First-principles data

Compound, Case, Functional, Remark, Calculated ΔE_g on doping (host-like band edges) [eV]
2H-MoSe2 (space group P63/mmc) with Re replacing 2% of the Mo atoms (3.2×10²⁰ cm⁻³), "neutral dopants periodically arranged in the layered bulk, cell fixed to the undoped r2SCAN+rVV10 one, spin-orbit interaction omitted", r2SCAN on r2SCAN+rVV10 geometries, the same calculation in HSE06 missed its lab check, -0.013